Q: What does ωB97M-V//ωB97X-D3(BJ) give for the unimolecular decomposition MoFCl2⁻ → F + MoCl2⁻ in vacuum (remark: not checked against measurements)?
A: The ΔE_diss(0 K) is 5.00 eV.

Q: What does ωB97M-V without VV10//ωB97X-D3(BJ) give for gaseous WF2Cl4 (name: tetrachlorodifluorotungsten)?
A: The dipole moment is 0.00 D.

Task: estimate the r2SCAN+rVV10 result for the etch step (*O)2SiF2 + SF4(g) → (*O)SiF3 + *OSF3 (SF4 breaking the Si-O back bond) on α-quartz SiO2(0001) surface with 9.7 geminal OH groups per nm² (1.44 nm² slab model).
Answer: new Si-F bond length in the product 1.57 angstrom and new O-S bond length in the product 1.80 angstrom

Q: What does r2SCAN+rVV10//rev-vdW-DF2 give for the sublimation Ga2(C4H7O3)2(Me)4(s) → Ga2(C4H7O3)2(Me)4(g) (C4H7O3 has SMILES COC(=O)C(C)[O-]) (molecular crystal, space group P21/c, 2 formula units per primitive cell) (remark: the same calculation in rev-vdW-DF2 missed its lab check on differences between like compounds)?
A: The sublimation energy at 0 K without ZPE is 150.2 kJ/mol and the enthalpy of sublimation at 298 K is 143.5 kJ/mol.

Task: estimate the DFT (r2SCAN) result for NiSi (Pnma) (MnP-type structure, axes b < a < c, in shear on (100) along [010], other stresses relaxed).
Answer: strain normal to the shear plane at 1.4% shear strain 0.0 %, strain normal to the shear plane at 3.5% shear strain 0.2 %, strain normal to the shear plane at 7% shear strain 0.8 %, strain normal to the shear plane at 10.5% shear strain 2.0 %, strain normal to the shear plane at 10.9% shear strain 2.2 % and strain normal to the shear plane at 11.4% shear strain 4.8 %

Q: What does HSE06 on r2SCAN geometries give for an O atom (bonded to 1 In, 1 Ga and 2 Zn; 2.71 Å from the defect) at an O vacancy holding one H (charge +1; as H on metal; the missing O was bonded to 1 In and 2 Ga; nearest metals Ga at 1.7 Å, In at 2.2 Å, Ga at 2.5 Å, Zn at 3.0 Å and Ga at 3.5 Å) in a-InGaZnO4 (low density, 5.53 g/cc) (remark: such values missed their lab check; a learned potential made the glass)?
A: The oxygen-17 quadrupolar coupling C_Q is 1.32 MHz.

Task: estimate the hybrid DFT (HSE06) result for Si on Al's site next to a vacancy of Al in α-Al2O3 (R-3c) (charge 0, spin 1, about C1 symmetry, nucleus: Al with 6 O at 1.84 to 1.99 Å, 1.87 Å from the atom with the most spin, mean of 2 alike) (remark: the isotropic part lacks core polarization).
Answer: smallest-magnitude principal value of the ²⁷Al hyperfine tensor -8.40 MHz, intermediate-magnitude principal component of A(²⁷Al) -10.2 MHz and principal ²⁷Al hyperfine coupling of largest magnitude -10.5 MHz

Q: What does transition-state theory on r2SCAN+rVV10 give for (ethylcyclopentadienyl)(pyrrolyl)ruthenium adsorbed on bare C54-TiSi2(001) (1.57 nm² cell) (remark: not checked against measurements; the adsorbed molecule has a nearly broken bond; the slab has a lower form)?
A: The E_a(molecular desorption, 250 °C) in the Arrhenius rate law is 4.31 eV, the log10 of the prefactor of molecular desorption in s⁻¹ at 250 °C is 18.6, the log10 of the molecular desorption rate constant in s⁻¹ at 150 °C is -32.8, the log10 of the molecular desorption rate constant in s⁻¹ at 250 °C is -22.9, the log10 of the molecular desorption rate constant in s⁻¹ at 350 °C is -16.3 and the log10 of the molecular desorption rate constant in s⁻¹ at 450 °C is -11.5.

Q: What does PBE0-D3(BJ)/SMD//B3LYP-D4 with no outer waters give for the solution-phase equilibrium NO3⁻ + [Co(H2O)6]²⁺ ⇌ [Co(NO3)(H2O)5]⁺ + H2O (solvent: water) (ligand, in any protonation state: nitrate) (remark: the same calculation in ωB97M-V/SMD missed its lab check; the method's mean absolute error on like measurements is 8.8 log units)?
A: The binding constant expressed as log10 K at 25 °C is 1.9.

Q: What does rev-vdW-DF2 give for Ru(dmbd)(CO)3 adsorbed on Ru(10-11) (dmbd: 2,3-dimethylbutadiene) (remark: some starts fell apart, so it may be short-lived)?
A: The minimum Ru(ads)-Ru(surf) bond distance is 2.69 angstrom, the shortest interfacial C–Ru bond, adsorbate C to surface Ru is 1.98 angstrom, the shortest interfacial H–Ru bond, adsorbate H to surface Ru is 1.98 angstrom, the shortest interfacial O–Ru bond, adsorbate O to surface Ru is 2.23 angstrom, the d(C–H) in the adsorbate is 1.15 angstrom and the longest carbon-carbon bond length in the adsorbate is 1.51 angstrom.

Task: estimate the r2SCAN-D4//ωB97X-D3(BJ) result for the exchange reaction MoOCl4(g) + Al(CH3)3(g) → MoO(CH3)Cl3(g) + Al(CH3)2Cl(g) (remark: not checked against measurements).
Answer: enthalpy change from reactants to products at 298 K -74.8 kJ/mol

Q: What does r2SCAN+rVV10 give for Sc/F co-substituted tetragonal HfO2 of space group P42/nmc, with Sc on 3.12% of cation sites and F on 1.56% of anion sites (fully relaxed, single Hf31ScO63F SQS)?
A: The F effective coordination number is 2.7 and the average length of bonds to F is 2.191 angstrom.